{"formula": "MoNb2WSe8", "sg": "Pmm2", "xc": "rVV10", "lowest q = 0 optical phonon frequency ν_opt (minus sign if imaginary) [cm^-1]": 19.37}
{"formula": "Zr₂MoSi₂", "sg": "P4/mbm", "xc": "DFT (PBEsol)", "lowest q = 0 optical phonon frequency ν_opt (minus sign if imaginary) [cm^-1]": 89.93, "reflectance R at λ = 589 nm [%]": 54.61, "refractive index at a wavelength of 589 nm": 3.794, "extinction coefficient at 589 nm": 3.233, "refractive index at a wavelength of 193 nm": 2.344, "extinction coefficient at 193 nm": 2.475}
{"formula": "HfOS", "sg": "P2₁3", "xc": "DFT (r2SCAN)", "lowest q = 0 optical phonon frequency ν_opt (minus sign if imaginary) [cm^-1]": 107.6, "average ε∞": 6.531, "n∞ (orientational average)": 2.556, "ne − no": 0.000}
{"formula": "CaLaMn₄Ge₄", "sg": "P4/mmm", "xc": "DFT (PBEsol)", "lowest q = 0 optical phonon frequency ν_opt (minus sign if imaginary) [cm^-1]": 90.14}
{"formula": "Mn₄Pd₈MgZnBi₂", "sg": "C2/m", "xc": "DFT (PBEsol)", "lowest q = 0 optical phonon frequency ν_opt (minus sign if imaginary) [cm^-1]": 40.74}
{"formula": "Pb₂Sn₂S₃Se", "sg": "R3̄m", "xc": "PET-OMAD-S (machine-learned potential)", "lowest q = 0 optical phonon frequency ν_opt (minus sign if imaginary) [cm^-1]": 37.38}
{"formula": "BiGa2AlN4", "sg": "I-4", "xc": "DFT (PBEsol)", "lowest q = 0 optical phonon frequency ν_opt (minus sign if imaginary) [cm^-1]": 136.2}
{"formula": "Pb₂HgSnTe₄", "sg": "R3m", "xc": "PET-OMAD-S (machine-learned potential)", "lowest q = 0 optical phonon frequency ν_opt (minus sign if imaginary) [cm^-1]": 36.83}
{"formula": "AgIn₃Sb₂Te₂", "sg": "P4̄m2", "xc": "PET-MAD-S 1.6 (machine-learned potential)", "lowest q = 0 optical phonon frequency ν_opt (minus sign if imaginary) [cm^-1]": 26.57}
{"formula": "Ag₅SbO₄S", "sg": "P4/nmm", "xc": "SevenNet-l3i5 (machine-learned potential)", "lowest q = 0 optical phonon frequency ν_opt (minus sign if imaginary) [cm^-1]": 31.53}
{"formula": "CBrN", "sg": "P4/nmm", "case": "at 1.5 gigapascals", "xc": "HSE06+D3", "lowest q = 0 optical phonon frequency ν_opt (minus sign if imaginary) [cm^-1]": 67.47}
{"formula": "Hf₅Fe", "sg": "C2/m", "xc": "SevenNet-l3i5 (machine-learned potential)", "lowest q = 0 optical phonon frequency ν_opt (minus sign if imaginary) [cm^-1]": 57.68}